DFT results

According to DFT-PBE, GeCSi2O8 [No. 143] has a lattice parameter a of 4.811 Å, a c lattice constant of 8.429 Å, a crystallographic density D_x of 2.642 g/cm3 and a mean nearest-neighbor separation of 1.532 Å. According to DFT-r2SCAN, NbTi2TaC4 [No. 47] (at 16 GPa) has a lattice parameter a of 3.162 Å, a lattice constant b of 4.554 Å, a c lattice constant of 5.814 Å, a crystallographic density D_x of 8.283 g/cm3, a mean nearest-neighbor separation of 2.134 Å and a mean C-site bond distance (CN = 12) of 2.541 Å. According to DFT-r2SCAN, La2Ag4TlCd [No. 123] has a lattice parameter a of 5.094 Å, a c lattice constant of 7.265 Å, a crystallographic density D_x of 9.037 g/cm3, a mean nearest-neighbor separation of 3.111 Å, a shortest center-to-vertex distance in the Ag coordination polyhedron of 3.093 Å and a distance from silver to the furthest atom in its first coordination sphere of 3.755 Å. At the DFT-PBEsol level, AgAlAs2P2 [No. 5] shows a lattice parameter a of 10.21 Å, a lattice constant b of 4.314 Å, a c lattice constant of 7.196 Å, a crystallographic density D_x of 4.713 g/cm3, a mean nearest-neighbor separation of 2.369 Å and a conventional unit cell angle β of 129.6 °. At the DFT-PBEsol level, ordered Ge0.2Si0.8C [No. 119] (+1.2% [110] uniaxial strain) shows a lattice parameter a of 3.125 Å, a c lattice constant of 21.91 Å, a crystallographic density D_x of 3.804 g/cm3, a mean nearest-neighbor separation of 1.901 Å, a shortest center-to-vertex distance in the Si coordination polyhedron of 1.890 Å and a distance from silicon to the furthest atom in its first coordination sphere of 1.899 Å. At the DFT-PBEsol level, ordered HgS0.625Se0.375 [No. 156] shows a lattice parameter a of 4.229 Å, a c lattice constant of 27.69 Å, a crystallographic density D_x of 7.752 g/cm3, a mean nearest-neighbor separation of 2.569 Å, a shortest center-to-vertex distance in the Hg coordination polyhedron of 2.539 Å and a distance from mercury to the furthest atom in its first coordination sphere of 2.663 Å. At the DFT-r2SCAN level, BaSrZr2O6 [No. 63] ((001) plane strained biaxially by -0.8%) shows a lattice parameter a of 8.236 Å, a lattice constant b of 8.299 Å, a c lattice constant of 8.358 Å, a crystallographic density D_x of 5.853 g/cm3, a mean nearest-neighbor separation of 2.216 Å and a shortest center-to-vertex distance in the O coordination polyhedron of 2.084 Å. At the PBE+D3(BJ) level, HfVS4 [P-3m1] (-2% biaxial strain in the (0001) plane) shows a lattice parameter a of 3.364 Å, a c lattice constant of 22.47 Å, a crystallographic density D_x of 5.394 g/cm3, a mean nearest-neighbor separation of 2.435 Å, a shortest center-to-vertex distance in the S coordination polyhedron of 2.380 Å and a distance from sulfur to the furthest atom in its first coordination sphere of 2.490 Å. At the DFT-PBEsol level, tetragonal HfO2 shows a lattice parameter a of 3.552 Å, a c lattice constant of 5.131 Å, a crystallographic density D_x of 10.80 g/cm3, a mean nearest-neighbor separation of 2.057 Å and a minimum distance from Hf to any other atom of 2.057 Å. Measurements on HfO2 (tetragonal, P42/nmc) find a density of 10.01 g/cm³ (theoretical density). At the DFT-PBE level, Sn3Si2GeO12 [No. 3] (at 5 GPa) shows a lattice parameter a of 5.821 Å, a lattice constant b of 4.977 Å, a c lattice constant of 8.202 Å, a crystallographic density D_x of 4.758 g/cm3, a mean nearest-neighbor separation of 1.747 Å and a shortest center-to-vertex distance in the Ge coordination polyhedron of 1.762 Å. According to PBE+U, MnFe2Nb2O8 [No. 15] has a lattice parameter a of 19.57 Å, a lattice constant b of 6.124 Å, a c lattice constant of 5.283 Å and a conventional unit cell angle β of 91.00 °. At the r²SCAN+D3(BJ) level, WMo3S6Te2 [No. 44] ((010) plane strained biaxially by -3%) shows a lattice parameter a of 3.153 Å, a lattice constant b of 26.74 Å, a c lattice constant of 5.429 Å, a crystallographic density D_x of 6.671 g/cm3, a mean nearest-neighbor separation of 2.434 Å and a shortest center-to-vertex distance in the Te coordination polyhedron of 2.686 Å. According to PBE+U, Rb2CrW5O18 [No. 65] has a lattice parameter a of 7.501 Å, a lattice constant b of 12.89 Å and a c lattice constant of 7.711 Å. According to DFT-r2SCAN, ordered Sn1.5Ge1.5As4 [No. 166] (at 2 GPa) has a lattice parameter a of 7.879 Å, a c lattice constant of 18.60 Å, a crystallographic density D_x of 5.846 g/cm3, a mean nearest-neighbor separation of 2.540 Å, a shortest center-to-vertex distance in the Ge coordination polyhedron of 2.453 Å and a distance from germanium to the furthest atom in its first coordination sphere of 2.607 Å. At the DFT-PBEsol level, Cd2AsBr [No. 156] ((0001) plane strained biaxially by +0.5%) shows a lattice parameter a of 4.465 Å, a c lattice constant of 7.102 Å, a crystallographic density D_x of 5.141 g/cm3, a mean nearest-neighbor separation of 2.633 Å, a shortest center-to-vertex distance in the Cd coordination polyhedron of 2.539 Å and a distance from cadmium to the furthest atom in its first coordination sphere of 2.584 Å. According to DFT-PBE, GdScO3 [No. 156] has a lattice parameter a of 3.586 Å, a c lattice constant of 5.836 Å, a crystallographic density D_x of 6.394 g/cm3 and a mean nearest-neighbor separation of 2.179 Å. When GdScO3 (perovskite, Pnma) is measured, the density is 6.638 g/cm³ (from unit-cell volume).